DFT results

At the vdW-DF-cx level, CaSrN (F-43m, no. 216) shows an energy of formation of -0.75 eV/atom. According to r2SCAN+rVV10, Hg8Mg2SeS9 (P1, no. 1) has an energy of formation of -0.45 eV/atom.